First-principles data

1. GaCuPt (space group P3m1, #156): r2SCAN meta-GGA energy width ΔE of the hyperbolic window 0.61 eV, average interband contribution to Im(ε) in the 800–2500 nm range 19
2. SnBi₆O₁₂ (space group R-3, #148): r2SCAN meta-GGA ρ × λ (worst axis) 83.4 ×10⁻¹⁶ Ω m², spin polarization of the current -68 %